## amorphous In-Zn oxide (In:Zn = 1:3), Zn atom (bonded to 4 O; 2.97 Å from the defect) at an O vacancy (charge +2; the missing O was bonded to 2 In and 1 Zn; nearest metals In at 2.4 Å, In at 2.4 Å, Zn at 2.7 Å, Zn at 3.0 Å and Zn at 3.4 Å)
r2SCAN results
remark: such values missed their lab check; a learned potential made the glass
C_Q (e²qQ/h) of ⁶⁷Zn: 46.2 MHz
asymmetry ηQ of the quadrupole coupling tensor: 0.69

## amorphous gallium-zinc oxide (2:1 Ga:Zn), Zn atom (bonded to 4 O; 3.98 Å from the defect) at interstitial H (charge +1; as a hydroxyl; nearest metals Ga at 2.3 Å, Ga at 2.6 Å, Ga at 2.7 Å, Ga at 3.1 Å and Ga at 3.3 Å)
r2SCAN results
remark: such values missed their lab check; a learned potential made the glass; includes a lasting rearrangement of the glass; the sign means little, as η is near 1
C_Q (e²qQ/h) of ⁶⁷Zn: -13.7 MHz
asymmetry ηQ of the quadrupole coupling tensor: 0.94

## amorphous gallium-zinc oxide (5:1 Ga:Zn), Zn atom (bonded to 4 O; 2.52 Å from the defect) at interstitial H (charge +1; as a hydroxyl; nearest metals Ga at 2.4 Å, Zn at 2.5 Å, Ga at 3.0 Å, Ga at 3.1 Å and Ga at 3.2 Å)
HSE06 on r²SCAN geometries results
remark: such values missed their lab check; a learned potential made the glass
C_Q (e²qQ/h) of ⁶⁷Zn: 22.6 MHz

## amorphous gallium-zinc oxide (1:1 Ga:Zn), Zn atom (with a share of the trapped electrons; neighbours O at 1.89, 1.93 and 2.18 Å; nearest metal Ga at 2.40 Å; 4.86 Å from the defect) at interstitial H (charge -1; as a hydroxyl; nearest metals Zn at 2.4 Å, Ga at 2.4 Å, Zn at 2.4 Å, Zn at 2.6 Å and Ga at 3.2 Å)
LAK on r²SCAN geometries results
remark: such values missed their lab check; a learned potential made the glass; metals trap two of the electrons; includes a lasting rearrangement of the glass
C_Q (e²qQ/h) of ⁶⁷Zn: 28.6 MHz
asymmetry ηQ of the quadrupole coupling tensor: 0.39

## amorphous indium-zinc oxide (1:2 In:Zn), Zn atom (with a share of the trapped electrons; neighbours O at 1.92 and 1.98 Å; nearest metal Zn at 2.40 Å; 2.07 Å from the defect) at an O vacancy holding one H (charge -1; as H on metal; the missing O was bonded to 1 In and 3 Zn; nearest metals Zn at 1.9 Å, Zn at 2.1 Å, In at 2.3 Å, Zn at 2.4 Å and Zn at 2.8 Å)
LAK on r²SCAN geometries results
remark: such values missed their lab check; a learned potential made the glass; it may ionize in a larger cell; metals trap two of the electrons, and in HSE06 such forms are almost never as stable as charge +1
C_Q (e²qQ/h) of ⁶⁷Zn: 46.0 MHz
asymmetry ηQ of the quadrupole coupling tensor: 0.31

## non-crystalline In–Ga–Zn oxide with [In]:[Ga]:[Zn] = 1:1:4, Zn atom (bonded to 5 O at 1.95 to 2.32 Å), melt-quench model no. 5, without defects
r2SCAN results
remark: such values missed their lab check; a learned potential made the glass
C_Q (e²qQ/h) of ⁶⁷Zn: -20.9 MHz
asymmetry ηQ of the quadrupole coupling tensor: 0.62

## amorphous In-Ga-Zn oxide (In:Ga:Zn = 1:2:1), Zn atom (bonded to 4 O at 1.91 to 2.12 Å), defect-free, quenched sample 5
HSE06 on r²SCAN geometries results
remark: such values missed their lab check; a learned potential made the glass; the sign means little, as η is near 1
C_Q (e²qQ/h) of ⁶⁷Zn: 20.6 MHz

## non-crystalline In–Ga–Zn oxide with [In]:[Ga]:[Zn] = 1:3:6, Zn atom (bonded to 4 O; 3.07 Å from the defect) at an O vacancy holding one H (charge -1; as H on metal; the missing O was bonded to 1 In, 1 Ga and 2 Zn; nearest metals Zn at 1.6 Å, Zn at 1.8 Å, Ga at 2.2 Å, In at 2.3 Å and Zn at 2.6 Å)
LAK on r²SCAN geometries results
remark: such values missed their lab check; a learned potential made the glass; it may ionize in a larger cell; metals trap two of the electrons, and in HSE06 such forms are almost never as stable as charge +1
C_Q (e²qQ/h) of ⁶⁷Zn: 14.2 MHz

## amorphous In-Ga-Zn oxide (In:Ga:Zn = 10:1:1), Zn atom (bonded to 4 O; 3.80 Å from the defect) at an O vacancy holding one H (charge +1; as H on metal; the missing O was bonded to 3 In and 1 Ga; nearest metals Ga at 1.8 Å, In at 2.2 Å, In at 2.5 Å, In at 2.8 Å and In at 3.6 Å)
HSE06 on r²SCAN geometries results
remark: such values missed their lab check; a learned potential made the glass; the structure isn't a minimum in HSE06
C_Q (e²qQ/h) of ⁶⁷Zn: 27.4 MHz

## non-crystalline In–Ga–Zn oxide with [In]:[Ga]:[Zn] = 3:2:1, Zn atom (bonded to 4 O at 1.96 to 2.05 Å), melt-quench model no. 6, without defects
r2SCAN results
remark: such values missed their lab check; a learned potential made the glass
C_Q (e²qQ/h) of ⁶⁷Zn: 14.2 MHz
asymmetry ηQ of the quadrupole coupling tensor: 0.24

## amorphous indium-zinc oxide (1:5 In:Zn), Zn atom (with a share of the trapped electrons; neighbours O at 1.85 and 2.10 Å; nearest metal Zn at 2.42 Å; 3.02 Å from the defect) at interstitial H (charge -1; as a hydroxyl; nearest metals Zn at 2.4 Å, Zn at 2.4 Å, In at 2.6 Å, Zn at 2.7 Å and In at 2.9 Å)
r2SCAN results
remark: such values missed their lab check; a learned potential made the glass; it may ionize in a larger cell; metals trap two of the electrons, and in HSE06 such forms are almost never as stable as charge +1; the sign means little, as η is near 1
C_Q (e²qQ/h) of ⁶⁷Zn: -41.7 MHz
asymmetry ηQ of the quadrupole coupling tensor: 0.98

## amorphous indium-zinc oxide (2:1 In:Zn), Zn atom (bonded to 4 O; to 5 O without the defect; 2.23 Å from the defect) at an O vacancy with one H 4.4 Å away (charge -1; as H on metal; the missing O was bonded to 2 In and 2 Zn; the metals nearest to the vacant site are In at 1.8 Å, In at 2.0 Å, Zn at 2.2 Å, Zn at 3.2 Å and In at 3.5 Å)
LAK on r²SCAN geometries results
remark: such values missed their lab check; a learned potential made the glass; the structure isn't a minimum in HSE06; it may ionize in a larger cell; metals trap two of the electrons, and in HSE06 such forms are almost never as stable as charge +1
C_Q (e²qQ/h) of ⁶⁷Zn: 48.5 MHz

## non-crystalline In–Ga–Zn oxide with [In]:[Ga]:[Zn] = 3:1:1, Zn atom (bonded to 4 O; 3.77 Å from the defect) at an O vacancy holding one H (charge +1; as H on metal; the missing O was bonded to 2 In and 1 Ga; nearest metals Ga at 1.8 Å, In at 2.1 Å, In at 2.6 Å, In at 3.2 Å and In at 3.7 Å)
LAK on r²SCAN geometries results
remark: such values missed their lab check; a learned potential made the glass
C_Q (e²qQ/h) of ⁶⁷Zn: 32.8 MHz

## amorphous gallium-zinc oxide (1:5 Ga:Zn), Zn atom (bonded to 5 O at 2.01 to 2.47 Å), melt-quench model no. 6, without defects
r2SCAN results
remark: such values missed their lab check; a learned potential made the glass
C_Q (e²qQ/h) of ⁶⁷Zn: -16.2 MHz
asymmetry ηQ of the quadrupole coupling tensor: 0.29

## non-crystalline In–Ga–Zn oxide with [In]:[Ga]:[Zn] = 2:1:3, Zn atom (bonded to 4 O; 3.69 Å from the defect) at interstitial H (charge -1; as H on metal; nearest metals In at 1.8 Å, Zn at 2.4 Å, Zn at 2.5 Å, In at 2.8 Å and Zn at 3.0 Å)
r2SCAN results
remark: such values missed their lab check; a learned potential made the glass; usually not the lowest form at this charge
C_Q (e²qQ/h) of ⁶⁷Zn: -26.6 MHz
asymmetry ηQ of the quadrupole coupling tensor: 0.77

## non-crystalline In–Ga–Zn oxide with [In]:[Ga]:[Zn] = 5:1:6, Zn atom (bonded to 4 O at 1.90 to 2.13 Å), melt-quench model no. 5, without defects
r2SCAN results
remark: such values missed their lab check; a learned potential made the glass
C_Q (e²qQ/h) of ⁶⁷Zn: 24.8 MHz
asymmetry ηQ of the quadrupole coupling tensor: 0.65